Computed values

crystal, method, separation work [J/m2], shortest interfacial contact distance [Å], interface dipole potential step ΔV [eV]
"CaZrO3(010) on a SiGe(110) substrate, coincidence cell 2", r2SCAN+rVV10, 1.42, 1.70, -1.75
"P63mc BeO(10-10) on Fm-3m BaF2(110), fit 2", r2SCAN+rVV10, 1.14, 1.74, 3.64
TiO2(100) (P42/mnm) on a cubic CsPbBr3(100) substrate, r2SCAN+rVV10, 0.332, 2.92, 1.06
RuSb2(010) on a CdSnP2(101) substrate, r2SCAN+rVV10, 1.07, 2.37, 0.450